{"formula": "3R-molybdenum disulfide", "sg": "R3m", "case": "light: sun, lifetime: 1, gap: HSE06, bands: semilocal", "xc": "HSE06, with r2SCAN's spin-orbit correction", "computed bandgap of the PV cell absorber [eV]": 1.21}
{"formula": "CdInAsS", "sg": "Pca21", "case": "light: sun, lifetime: 1, gap: HSE06, bands: semilocal", "xc": "HSE06, with r2SCAN's spin-orbit correction", "computed bandgap of the PV cell absorber [eV]": 1.18}